r²SCAN+U gives MoCs3F8 [Cmc21] a Mo local moment of 0.57 μB.

r2SCAN meta-GGA gives RuNb3P6O24 [R3] a Ru local moment of 0.65 μB.